DFT results

Compound, Symmetry, System, Method, Remark, Result
boron nitride, F-43m, "interstitial P atom (P_i), defect charge +1, carrier-phonon scattering not included", HSE06 (partly with r2SCAN force constants) + T-matrix and Boltzmann transport, the same calculation in r2SCAN missed its lab check on dopants that give free carriers; the defect's scattering is probably a little low, lattice contribution to the thermal conductivity at 300 K with 1 × 10¹⁷ defects per cm³ 900 W/mK; phonon heat conductivity for 1 × 10¹⁸ defects per cubic centimetre at 300 K 862 W/mK; phonon thermal conductivity at 300 K and a defect density of 1 × 10¹⁹ cm⁻³ 642 W/mK; phononic thermal conductivity at 300 K with 1 × 10²⁰ defects per cubic centimeter 262 W/mK
diamond cubic silicon, Fd-3m, "interstitial Na atom (Na_i), defect charge +1, carrier-phonon scattering not included", HSE06 (partly with r2SCAN force constants) + T-matrix and Boltzmann transport, the same calculation in r2SCAN missed its lab check on dopants that give free carriers, "lattice contribution to the thermal conductivity at 300 K with 1 × 10¹⁷ defects per cm³ 174 W/mK; phonon heat conductivity for 1 × 10¹⁸ defects per cubic centimetre at 300 K 173 W/mK; phonon thermal conductivity at 300 K and a defect density of 1 × 10¹⁹ cm⁻³ 163 W/mK; phononic thermal conductivity at 300 K with 1 × 10²⁰ defects per cubic centimeter 120 W/mK; κph (T = 300 K, n_def = 1 × 10²¹ cm⁻³) 60.5 W/mK"
3C-silicon carbide, F-43m, "Ni substitutional on Si (Ni_Si), 1E20 defects/cc, defect charge +2, free-carrier scattering off", HSE06 (partly with r2SCAN force constants) + T-matrix and Boltzmann transport, "the same calculation in r2SCAN missed its lab check on dopants that give free carriers; may not be converged in the phonon mesh; from a small supercell, whose images affect the defect strongly", "κL (300 K, defect mass perturbation only) 324 W/mK"
w-aluminum nitride, -, "interstitial Fe atom (Fe_i), neutral charge state, spin moment 2 μB, defect density 1×10²⁰ cm⁻³, orientationally averaged", PBEsol (partly with r2SCAN force constants) + T-matrix and Boltzmann transport, the same calculation in r2SCAN missed its lab check; leaves out scattering by the defect's spin or reorientation, κ_lat at 300 K with defect-induced IFC changes alone (defect mass set to zero) 156 W/mK